Simulation summary

With optB88-vdW//rev-vdW-DF2, we obtain for Hf(HCl)(NH2)Cl* dissociation into Hf(NH2)Cl* and HCl* on the Hf/N-terminated HfN(100) surface (remark: the same calculation in rev-vdW-DF2 missed its lab check; freeing the products takes more than this barrier; a reactant or product has no intact minimum; further bonds break past the saddle) a forward barrier Ea,fwd, referenced to the adsorbed reactant of 0.15 eV.
Calculations on the reaction IrCp(CO)2* → Ir(cyclo[CCHCHCHCH])(CO)2* + H* on Ir(211) precovered with 1.6 (Cp) per nm² (1.82 nm² cell) with rev-vdW-DF2 (remark: this method missed its lab check on clean surfaces' barriers) yield a forward barrier Ea,fwd, referenced to the adsorbed reactant of 0.53 eV, a transition-state energy referenced to the vapor-phase reactant of -4.07 eV and an ETS(covered) − ETS(clean), both relative to the gas phase of 0.10 eV.
Calculations on Me-amd* + BH* formation from BHN(C(CH3)(NCH3))(CH3)* on a (10-11)-oriented Ru surface (Me-amd: N,N'-dimethylacetamidinate) with r2SCAN+rVV10//rev-vdW-DF2 (remark: the same calculation in rev-vdW-DF2 missed its lab check) yield a forward barrier Ea,fwd, referenced to the adsorbed reactant of 1.09 eV.
With optB88-vdW//rev-vdW-DF2, we obtain for the reaction Ti(N(CH3)2)2Cl2* → Ti(N(CH3)2)2Cl* + Cl* on Si-terminated C54-TiSi2(111) precovered with 7.3 CH3 per nm² (1.36 nm² cell) (remark: the same calculation in rev-vdW-DF2 missed its lab check on clean surfaces' barriers; the surface itself rearranges; the layer rearranges into a lower form than its reference; an adsorbed state may be short-lived; the layer has a lower arrangement that the search missed; counts from the reactant's rearranged layer; the top may be too high, as its layer is in a higher form than the reactant's; may include a further rebuilding of the surface) a forward barrier Ea,fwd, referenced to the adsorbed reactant of 1.31 eV.
Calculations on the reaction Ru(dmbd)(CO)2* → Ru(dmbd)(CO)* + CO* on Al/Ru-terminated RuAl(110) (dmbd: 2,3-dimethylbutadiene) with r2SCAN+rVV10//rev-vdW-DF2 (remark: the same calculation in rev-vdW-DF2 missed its lab check; the slab's lower magnetic state isn't used) yield a forward barrier Ea,fwd, referenced to the adsorbed reactant of 0.31 eV.
Calculations on the reaction Mo(PhMe)2* → Mo(PhMe)* + PhMe* on Mo(110) precovered with 9.1 H per nm² (1.75 nm² cell) with RPBE//rev-vdW-DF2 (remark: the path may rise further; only an estimate, as no saddle converged; the reactant is unbound in this method, so this means little) yield a forward barrier Ea,fwd, referenced to the adsorbed reactant of 0.69 eV.
With optB88-vdW//rev-vdW-DF2, we obtain for the reaction Rh(C2H4)2(acac)* → Rh(C2H4)(acac)* + C2H4* on Rh(111) precovered with 10.2 O per nm² (1.57 nm² cell, acac: acetylacetonate) (remark: the same calculation in rev-vdW-DF2 missed its lab check on clean surfaces' barriers; includes a transfer of charge that depends on the cell, and is probably overstated) a forward barrier Ea,fwd, referenced to the adsorbed reactant of 1.04 eV.
Calculations on the reaction SiH2Cl2* → SiH2Cl* + Cl* on Si-terminated CoSi2(111) precovered with 3.6 CO per nm² (1.12 nm² cell) with r2SCAN+rVV10//rev-vdW-DF2 (remark: the same calculation in rev-vdW-DF2 missed its lab check on clean surfaces' barriers) yield a forward barrier Ea,fwd, referenced to the adsorbed reactant of 0.92 eV, a reverse activation barrier from the separately adsorbed products of 1.34 eV, a transition-state energy referenced to the vapor-phase reactant of 0.46 eV and an ETS(covered) − ETS(clean), both relative to the gas phase of -0.03 eV.
With RPBE//rev-vdW-DF2, we obtain for bond cleavage in adsorbed SiF2I2 yielding SiF2I* + I* on the Mo/Si termination of tetragonal MoSi2(110) (remark: the top lies below the separated reactants or products) a forward barrier Ea,fwd, referenced to the adsorbed reactant of -0.04 eV and a transition-state energy referenced to the vapor-phase reactant of -0.79 eV.
Calculations on Al(C2H5)2(acac)* → Al(C2H5)2* + acac* on the Al-terminated NiAl(100) surface (acac: acetylacetonate) with RPBE//rev-vdW-DF2 (remark: only an estimate, as no saddle converged) yield a forward barrier Ea,fwd, referenced to the adsorbed reactant of 0.70 eV and a transition-state energy referenced to the vapor-phase reactant of -0.42 eV.